Calculated properties

Q: What does AFQMC on cohesion (against r2SCAN+rVV10) give for rhombohedral cesium barium bromide CsBaBr$_{3}$ [R3c, no. 161]?
A: The correction by AFQMC to the cohesive energy is -0.07 eV per atom.

Q: What does DFT (r2SCAN) give for Y2Pt2O7 [Fd-3m]?
A: The computed band gap is 1.82 eV.

Q: What does r2SCAN+rVV10 give for rhombohedral tribarium diarsenate [R-3m, no. 166]?
A: The computed band gap is 5.20 eV.

Q: What does r2SCAN+DMFT at 600 K, paramagnetic give for triclinic zinc nickel oxide ZnNi$_{9}$O$_{10}$ [P-1, no. 2]?
A: The largest instantaneous local moment along one axis by DMFT is 1.91 μB, the paramagnet's largest lasting local moment along one axis by DMFT is 1.88 μB and the gap of the paramagnet by DMFT is 4.6 eV.

Q: What does the RPA on the bulk modulus (on r2SCAN's orbitals) give for KAlTe2 [I4/mcm]?
A: The bulk modulus by the RPA is 22.9 GPa.

Q: What does DFT (r2SCAN) give for tetragonal Cd$_{2}$SnSiP$_{4}$ [I-4, no. 82]?
A: The computed band gap is 1.58 eV.

Q: What does DFT (r2SCAN) give for the (111) surface of Ti2CoNi [Fm-3m]?
A: The surface energy is 2.27 J/m2.

Task: estimate the G0W0 with the Bethe-Salpeter equation (from r2SCAN) result for orthorhombic yttrium molybdenum oxide Y$_{2}$MoO$_{6}$ [P2$_{1}$2$_{1}$2$_{1}$, no. 19].
Answer: computed optical gap by G0W0 and the Bethe-Salpeter equation 3.32 eV, energy of the lowest direct exciton by G0W0 and the Bethe-Salpeter equation 3.34 eV and computed binding energy of the exciton that the optical gap counts 1.04 eV

Q: What does DFT (r2SCAN) give for tetragonal tantalum monoarsenide [I4$_{1}$md, no. 109]?
A: The density is 12.25 g/cm³, the energy above competing phases is -54 meV/atom, the cohesive energy is 6.05 eV/atom and the states at Fermi level is 0.05 per eV per atom.

Q: What does r2SCAN+rVV10 give for trigonal titanium tantalum telluride TiTaTe$_{4}$ [P-3m1, no. 164]?
A: The density is 7.49 g/cm³, the energy above competing phases is 19 meV/atom, the cohesive energy is 4.49 eV/atom and the states at Fermi level is 0.60 per eV per atom.

Task: estimate the DFT (r2SCAN) result for the (210) face of C15b ZrNi$_{5}$.
Answer: surface energy 2.51 J/m2

Q: What does r2SCAN+rVV10 give for the (211) face of tetragonal potassium gallium telluride KGaTe$_{2}$ [I-42d, no. 122]?
A: The surface energy is 0.37 J/m2.

Q: What does DFT (r2SCAN) give for tetragonal zirconium cobalt silicide Zr$_{4}$Co$_{4}$Si$_{7}$ [I4/mmm, no. 139]?
A: The volume is 13.9 Å³/atom.

Q: What does r2SCAN+D4 give for the (110) surface of C3N3Cl3 [C2/c]?
A: The surface energy is 0.13 J/m2.

Task: estimate the DFT (r2SCAN) result for the (10-1) face of monoclinic calcium tungsten oxide CaW$_{3}$O$_{9}$ [P2$_{1}$/m, no. 11].
Answer: surface energy 1.24 J/m2

Q: What does PBEsol+DMFT at 600 K give for orthorhombic strontium molybdenum trioxide [Imma, no. 74]?
A: The magnetic ions' share of the states at the poorer edge of the gap by DMFT, taken as 0 if there is no gap or a wide band sets it is 0.00 %.